First-principles data

[rev-vdW-DF2] Sb6Se2Te7 in C2/m, neutral vacant Sb site (site 2 of 2), pure-element reservoirs, 30-atom supercell: ΔEf = 1.7 eV
[PBE] Mo2Ag2Cu in I4mm, neutral Cu vacancy, 25-atom cell, from the pure elements: ΔEf = 1.2 eV
[PBE] SrRuO3 in Cmcm, neutral vacant O site (4-fold site), pure-element reservoirs, 30-atom supercell: ΔEf = 4.0 eV
[PET-OMat-S (machine-learned potential)] TiNiSi2 in P4/mmm, neutral vacant Si site, pure-element reservoirs, 32-atom supercell: ΔEf = 0.7 eV